Simulation summary

LaPdSn (Pnma)
functional: DFT-r2SCAN
density of states within about 0.4 eV of the Fermi level: 0.661 states/eV per atom
shear modulus (Hill average): 29.84 GPa
Young's modulus (Hill average): 79.72 GPa
Poisson's ratio (Hill average): 0.336
longitudinal speed of sound in a polycrystal: 3.837 km/s
transverse speed of sound in a polycrystal: 1.908 km/s